First-principles data

r2SCAN+rVV10 predicts that Pm-3m KMgF3 (110) on Ia-3 Gd2O3 (110) has a work of separation of 1.01 J/m², a shortest distance across of 2.27 Å and an interface dipole of 0.0118 eV.
r2SCAN+rVV10 predicts that Pnma BeAl2O4 (100) on Cmce Bi2TeO6 (110) has a work of separation of 2.09 J/m², a shortest distance across of 1.77 Å and an interface dipole of -0.348 eV.
r2SCAN+rVV10 gives Fm-3m CaS (100) on Pnma LaAsTe (001) a work of separation of 0.797 J/m², a shortest distance across of 2.96 Å and an interface dipole of -0.798 eV.
r2SCAN+rVV10 predicts that Fm-3m SrCl2 (111) on R3m ZrCl2 (0001) has a work of separation of 0.169 J/m², a shortest distance across of 3.31 Å and an interface dipole of 0.217 eV.
r2SCAN+rVV10 gives Pm-3m KMgF3 (100) on Fm-3m CsF (100) a work of separation of 0.445 J/m², a shortest distance across of 1.99 Å and an interface dipole of 1.87 eV.
r2SCAN+rVV10 gives P4/nmm ZrS (001) on P63mc AlN (10-10) (remark: this method failed a lab check: work of separation) a work of separation of 1.09 J/m².
r2SCAN+rVV10 gives Fm-3m Co2MnSi (110) on Fm-3m CaS (100) (remark: this method failed a lab check: work of separation) a work of separation of 0.909 J/m².
r2SCAN+rVV10 predicts that Fm-3m Co2FeAl (111) on P63/mmc BN (0001) (remark: this method failed a lab check: work of separation) has a work of separation of 0.581 J/m².
r2SCAN+rVV10 gives R-3 ZnPdF6 (0001) on R-3c Al2O3 (0001), lattice match 2 a work of separation of 1.97 J/m², a shortest distance across of 1.92 Å and an interface dipole of 1.82 eV.
r2SCAN+rVV10 predicts that P63/mmc Mg(10-11) on Fm-3m MgO(100), fit 2 (remark: this method failed a lab check: work of separation) has a work of separation of 0.563 J/m².
r2SCAN+rVV10 gives R-3m SrSn2As2 (0001) on R-3 BaSnF6 (11-20) (remark: this method failed a lab check: work of separation) a work of separation of 0.207 J/m².
r2SCAN+rVV10 predicts that Pm-3m RbCaF3 (100) on P4/mmm K2PtCl4 (001) has a work of separation of 0.540 J/m², a shortest distance across of 2.55 Å and an interface dipole of 0.827 eV.